sabinaite (Na₄Zr₂TiO₄(CO₃)₄) | r2SCAN | unsigned quadrupole coupling constant (QCC) of Ti 52.3 MHz | max. NQR freq. (Ti) 11.0 MHz
CaNpVO₆ (space group P2₁/c) | r2SCAN+U | unsigned quadrupole coupling constant (QCC) of V 9.18 MHz | max. NQR freq. (V) 1.91 MHz
Cs₂ReBr₆ (space group Fm3̄m) | r2SCAN+rVV10 | unsigned quadrupole coupling constant (QCC) of Br 239 MHz | max. NQR freq. (Br) 120 MHz
CaSc₂Au₂ (space group P4/mbm) | r2SCAN | unsigned quadrupole coupling constant (QCC) of Sc 13.2 MHz | max. NQR freq. (Sc) 2.83 MHz